HfSi3C4 [Amm2], Pm order by AK13 -> energy at which optical absorption first reaches 10 per micrometre 3.253 eV, power reflection coefficient at 589 nm 25.88 %, 589 nm refractive index 3.071, imaginary part of the refractive index at 589 nm 0.000, 193 nm refractive index 2.820, imaginary part of the refractive index at 193 nm 1.905
ordered Sr0.5Ca0.5MoO4 [I-4] by GGA-PBEsol -> energy at which optical absorption first reaches 10 per micrometre 3.964 eV, power reflection coefficient at 589 nm 15.97 %, 589 nm refractive index 2.331, imaginary part of the refractive index at 589 nm 0.000, 193 nm refractive index 2.237